Computed values

| Formula | Symmetry | System | Functional | Remark | Result | lab value |
|---|---|---|---|---|---|---|
| AlMnPd₂ | #123 | - | DFT (PBEsol) | not the ground state | density of electronic states g(E) within roughly 0.2 eV on either side of the Fermi level 0.476 states/eV per atom; average Fermi velocity 3.638 10⁵ m/s; degree of spin polarisation around EF -57.12 %; highest spin magnetic moment among all atomic sites 3.710 μ_B | AlMnPd2 (phase not stated): ordered moment = 4.4 μB (for Mn, disordered, neutron diffraction) |
| Hf₂Se₃TaTe₃ | #156 | - | TM | - | density of electronic states g(E) within roughly 0.2 eV on either side of the Fermi level 0.416 states/eV per atom | - |
| BaSiZn | #194 | under biaxial strain of +1.2% in the (101̄0) plane | MVS | - | density of electronic states g(E) within roughly 0.2 eV on either side of the Fermi level 0.201 states/eV per atom | - |
| Cu₅Pt₃ | #123 | - | DFT (PBEsol) | - | density of electronic states g(E) within roughly 0.2 eV on either side of the Fermi level 0.607 states/eV per atom | - |
| Nb₂NiSi₄Ti | #6 | - | DFT (PBEsol) | - | density of electronic states g(E) within roughly 0.2 eV on either side of the Fermi level 0.409 states/eV per atom | - |
| CoHfIrSc | #216 | under biaxial strain of -2% in the (110) plane | DFT (PBEsol) | - | density of electronic states g(E) within roughly 0.2 eV on either side of the Fermi level 0.653 states/eV per atom; average Fermi velocity 3.675 10⁵ m/s; degree of spin polarisation around EF -2.83 %; highest spin magnetic moment among all atomic sites 0.765 μ_B; magnetocrystalline anisotropy energy (positive for an easy axis) -0.021 meV atom⁻¹; K_MCA (> 0 for an easy axis) -0.217 MJ/m³ | - |
| CdCoOS | #129 | - | MS2 | - | density of electronic states g(E) within roughly 0.2 eV on either side of the Fermi level 0.251 states/eV per atom; degree of spin polarisation around EF 3.13 %; highest spin magnetic moment among all atomic sites 2.252 μ_B | - |
| AlFeRu₂ | #225 | +1.6% biaxial strain in (110), no Poisson relaxation | DFT-LDA | not the ground state | density of electronic states g(E) within roughly 0.2 eV on either side of the Fermi level 0.782 states/eV per atom; average Fermi velocity 3.003 10⁵ m/s; degree of spin polarisation around EF 46.22 %; highest spin magnetic moment among all atomic sites 2.559 μ_B; magnetocrystalline anisotropy energy (positive for an easy axis) 0.008 meV atom⁻¹; K_MCA (> 0 for an easy axis) 0.096 MJ/m³ | - |